DFT results

Crystal; Symmetry; System; Theory; Remark; Result
L12 Ni3Fe; -; +2% biaxial strain in (001), no Poisson relaxation; PBEsol; -; "mean nearest-neighbour (NN) spacing 2.490 Å; shortest bond length from Ni to its first coordination sphere 2.490 Å; longest Ni bond length in the first coordination shell 2.515 Å"
MoNb; Cmm2, orthorhombic; (001)-plane biaxial strain: -1%; LAK; -; DOS within ~0.2 eV of EF 0.655 states/eV per atom
ZnSn4Se5; I4/mmm, tetragonal; under an applied pressure of 3 GPa; r2SCAN; -; DOS within ~0.2 eV of EF 0.082 states/eV per atom
ordered Hf0.5Zr0.5O2; Pmmn, orthorhombic; -; PBEsol; -; "lattice parameter along the a axis 3.569 Å; lattice parameter b 3.569 Å; lattice constant c 10.31 Å; ρ 8.440 g cm⁻³; mean nearest-neighbour (NN) spacing 2.067 Å; shortest Zr–X distance (X any atom) 2.072 Å"
PbVCSn; P3m1, trigonal; -; PBE; -; "ρ 7.637 g cm⁻³; mean nearest-neighbour (NN) spacing 2.239 Å; lattice parameter along the a axis 3.508 Å; lattice constant c 7.932 Å"
PbGe7; P3m1; +1.2% uniaxial strain along [1-100]; PBE; -; "lattice parameter along the a axis 4.202 Å; lattice constant c 13.86 Å; ρ 5.651 g cm⁻³; mean nearest-neighbour (NN) spacing 2.537 Å; shortest bond length from Pb to its first coordination sphere 2.688 Å; longest Pb bond length in the first coordination shell 2.765 Å"
ordered W0.75Mo0.25Se2; Pmm2, orthorhombic; (010)-plane biaxial strain: -1.5%; GFN1-xTB (tight binding); doubtful: it relaxed to a cell whose proportions differ from the given one's by over 8%; V/N 18.5 Å3/atom
ZnMg6O7; R-3m, rhombohedral; (10-10)-plane biaxial strain: -2.25%; PBEsol; -; computed Eg^dir 3.660 eV
CaMnFeP2; I-4m2; +1% biaxial strain in the (001) plane; WC; -; "DOS within ~0.2 eV of EF 0.850 states/eV per atom; strain energy 2.625 meV per atom; half-trace of the in-plane stress tensor (compression negative) 2.935 GPa"
ordered In0.5Ga0.5S; -; 2D sheet, biaxial strain ε∥ = -0.5%; PBEsol; doubtful; orientationally averaged effective hole mass (harmonic average) 2.417 m0
Pb2MgS2Se; P-3m1; +3% biaxial strain in the (0001) plane; rev-vdW-DF2; -; "strain energy 12.07 meV per atom; half-trace of the in-plane stress tensor (compression negative) 2.461 GPa"
BiAl2Se4; P4/nnc, tetragonal; -; MS2; -; electron band mass 0.63 m0